Calculated properties

When Cr6MgSn (#139) is calculated with r²SCAN, the largest atomic moment is 3.44 μB, the magnetisation is 0.03 T and the size of the spin polarisation at Fermi level is 0.00 %.